{"compound": "reaction Ir(hfac)(CO)2* → Ir(hfac)(CO)* + CO* on Ir(111) precovered with 6.2 CH3 per nm²", "system": "1.61 nm² cell, hfac: hexafluoroacetylacetonate", "method": "rev-vdW-DF2", "remark": "this method missed its lab check on clean surfaces' barriers", "activation barrier relative to the adsorbed reactant [eV]": 0.28, "Ea,app (from the gas-phase reactant) [eV]": -1.49, "transition-state energy relative to that on the clean surface, both referenced to the gas phase [eV]": 1.04}
{"compound": "V_O–N complex near the o-Hf0.5Zr0.5O2(100)/a-SiO2 interface", "system": "d = 0.3 Å from interface 1, in the o-Hf0.5Zr0.5O2 region", "method": "r2SCAN meta-GGA", "remark": "one site in one model; the passivant doesn't stay bonded at the defect; includes a wider rearrangement of the stack; its depth differs with its charge; not checked against measurements", "binding energy (positive if bound) relative to a free N atom (Fermi level at the VBM of orthorhombic Hf0.5Zr0.5O2) [eV]": 5.27}
{"compound": "[Sn(C2H3O2)2(OH)2(H2O)2] in aqueous solution", "system": "octahedral, singlet, ligand bound by 2 carboxyl O; ligand, in any protonation state: acetate", "method": "B3LYP-D4/C-PCM with 12 explicit outer waters", "mean tin–carboxyl oxygen bond length [Å]": 2.133, "mean bond length ⟨Sn–OH⟩ [Å]": 2.026, "d_avg(Sn–OH₂) [Å]": 2.125, "count of donated hydrogen bonds to outer-sphere water": 4, "H-bond count with outer waters (solute as acceptor)": 7}
{"compound": "β-Si3N4(0001) terminated with 6.0 NH2/nm² and 6.0 NH/nm²", "system": "etch step (*N)SiF3 + HF(g) + HF(g) → *NH + HF(g) + SiF4(g) (HF breaking the last Si-N back bond, with a second HF as the proton's relay; once the site has reacted with 2 HF; the site also has a dative bond), surface unit cell of 1.50 nm²", "method": "rev-vdW-DF2//r2SCAN+rVV10", "remark": "not checked against measurements; the reference surface relaxed to a lower form", "energy change of reaction, separated reactants to products after desorption [eV]": -0.62, "ΔE from separated reactants to adsorbed products, prior to desorption [eV]": -1.84, "E_des of both gaseous products [eV]": 1.22}
{"compound": "Zn(C2H5)2_ads + WO2Cl2_ads → Zn(C2H5)2Cl_ads + WO2Cl_ads over W(110)", "method": "harmonic transition-state theory on rev-vdW-DF2", "remark": "this method missed its lab check on barriers; a bond is so stretched that an adsorbate may be little more than its pieces; the path's real top is probably higher; only an estimate, as no saddle converged", "log10 of the backward rate constant in site⁻¹ s⁻¹ at 300 °C and unit coverages": 7.0}
{"compound": "the aqueous equilibrium [TiO(C4H6O6)(H2O)4]²⁺ ⇌ [Ti(C4H5O6)(OH)2(H2O)2]⁺ + H2O + H⁺", "system": "ligand, in any protonation state: L-tartrate", "method": "PBE0-D3(BJ)/SMD//B3LYP-D4 with no outer waters and a literature proton hydration energy", "remark": "the same calculation in ωB97M-V/SMD missed its lab check; the method's mean absolute error on like measurements is 4.1 log units", "pK_a at 25 °C": -6.3}
{"compound": "amorphous Ga2O3", "system": "one triplet O2 molecule, at one cell's lowest site, centred 2.37 Å from the nearest atom of the undisturbed glass, closest contact O to O 2.39 Å", "method": "rev-vdW-DF2 on r2SCAN+rVV10 geometries", "remark": "not checked against measurements; a learned potential made the glass; the search can miss sites where the gas takes an electron or reacts", "dissolution energy (referenced to the free gas, negative if favorable) [eV]": 0.79}
{"compound": "interstitial H near the interface of SiO2 on Si0.75Ge0.25(110) strained to Si", "system": "2.2 Å into the Si0.75Ge0.25 from interface 1, bonded to 2 Si at charge +1, bonded to 1 Si at charge -1", "method": "r2SCAN meta-GGA", "remark": "one site in one model; the same calculation in HSE06 missed its lab check", "effective correlation energy U_eff at charge state 0 [eV]": 0.46}